crystal & space group & case & lab value & method & remark & result \\
\hline
La₂TeSeHF & Imm2, orthorhombic & - & - & hybrid DFT (HSE06) & - & highest Γ-point phonon frequency of the simulation cell 960.7 cm^-1; ΔE_mix vs. P6̄m2 La₂TeSeH₂ and P6̄m2 La₂TeSeF₂ 5.008 meV/atom \\
Cu₂CrScO₄ & P2/m, monoclinic & on the lattice of Cu2CrGaO4 & - & PET-OMat-S (machine-learned potential) & - & highest Γ-point phonon frequency of the simulation cell 762.0 cm^-1 \\
Ni₃PtAl₈ & Pm3̄m, cubic & - & - & DFT (r2SCAN) & doubtful & highest Γ-point phonon frequency of the simulation cell 369.9 cm^-1 \\
Mg₂Zr₃TiO₁₀ & Cm, monoclinic & - & - & SevenNet-0+D3(BJ) (machine-learned potential) & - & highest Γ-point phonon frequency of the simulation cell 712.2 cm^-1; ΔE_mix vs. Cmcm MgTi₂O₅ and Cmcm MgZr₂O₅ 14.56 meV/atom \\
TiSnTe₂Se₂ & C2, monoclinic & - & - & DFT (LDA) & - & highest Γ-point phonon frequency of the simulation cell 351.9 cm^-1 \\
BN & F4̄3m, cubic & - & - & PBEsol+D4 & - & highest Γ-point phonon frequency of the simulation cell 1160 cm^-1 \\
MnTe & Cmc2₁, orthorhombic & -2.4% biaxial strain in the (100) plane & unstrained MnTe (NiAs type, P63/mmc): ordered moment = 5 μB (for Mn) & DFT (r2SCAN) & - & highest Γ-point phonon frequency of the simulation cell 196.6 cm^-1; maximum site-projected spin moment 4.452 μB; strain energy per atom 6.156 meV/atom; mean in-plane stress σ∥ (positive = tensile) -1.265 GPa \\
Zn₂TeCl₂ & C2/m, monoclinic & - & - & r2SCAN+D3(BJ) & doubtful: the cells may differ in a second way, such as a distortion that only some of them made, so their differences needn't come from the stated change & highest Γ-point phonon frequency of the simulation cell 285.1 cm^-1 \\
Ni₅Sn & Cmmm, orthorhombic & - & - & PET-OMat-S (machine-learned potential) & - & highest Γ-point phonon frequency of the simulation cell 277.0 cm^-1 \\
BaAgBiS₃ & P2₁/m, monoclinic & - & - & DFT (r2SCAN) & - & highest Γ-point phonon frequency of the simulation cell 261.0 cm^-1 \\
FrCsKLaI₆ & F4̄3m, cubic & - & - & DFT-PBEsol & - & highest Γ-point phonon frequency of the simulation cell 150.6 cm^-1 \\
AlGa₂PO₇ & Cm, monoclinic & - & - & DFT (r2SCAN) & - & highest Γ-point phonon frequency of the simulation cell 1164 cm^-1; ΔE_mix vs. R3m Al₃PO₇ and R3m Ga₃PO₇ 1.638 meV/atom \\